Task: estimate the HISS result for a Si vacancy near the Ge/Si(001) interface with the Ge pseudomorphic (4.8 Å into the Si from interface 1, Si coordination 4) (remark: one site in one model; one charge is only metastable; the same calculation in HSE06 missed its lab check).
Answer: thermodynamic transition level ε(0/-1) relative to the Ge valence band maximum -0.12 eV

Task: estimate the DFT-HSE06 result for interstitial H near the interface of GeO2 on Ge(001) (0.3 Å into the amorphous GeO2 from interface 2, bonded to 1 O at charge +1, bonded to 1 O at charge -1) (remark: one site in one model; one charge is only metastable; the H stays a proton, with its electrons on the stack's own atoms; this method missed its lab check).
Answer: thermodynamic transition level ε(+1/0) relative to the Ge valence band maximum 0.86 eV, trap depth below the Ge conduction band, +1/0 transition -0.20 eV, (+1/0) charge transition level above the a-GeO2 VBM 4.04 eV and E_CBM(a-GeO2) − ε(+1/0) 1.15 eV

Task: estimate the DFT-HSE06 result for oxygen vacancy (V_O) in the vicinity of the SiO2/Ge(001) interface (0.4 Å into the Ge from interface 2, Ge coordination 2) (remark: one site in one model; one charge is only metastable; this method missed its lab check).
Answer: thermodynamic transition level ε(0/-1) relative to the Ge valence band maximum 1.83 eV, trap depth below the Ge conduction band, 0/-1 transition -1.17 eV, (0/-1) charge transition level above the a-SiO2 VBM 5.60 eV, E_CBM(a-SiO2) − ε(0/-1) 1.88 eV, thermodynamic transition level ε(0/-2) relative to the Ge valence band maximum 1.15 eV and trap depth below the Ge conduction band, 0/-2 transition -0.48 eV

Q: What does DFT-r2SCAN give for an O vacancy with added H near the interface of Al2O3 on Ge(001) (0.4 Å into the amorphous Al2O3 from interface 1, the upper (001) face of Ge against Al2O3) (remark: one site in one model; one charge is only metastable; includes a wider rearrangement of the stack; its rebonding leaves an atom further out short of a bond; the same calculation in HSE06 missed its lab check)?
A: The thermodynamic transition level ε(+1/0) relative to the Ge valence band maximum is 0.88 eV, the thermodynamic transition level ε(+1/-1) relative to the Ge valence band maximum is 0.41 eV and the thermodynamic transition level ε(0/-1) relative to the Ge valence band maximum is -0.06 eV.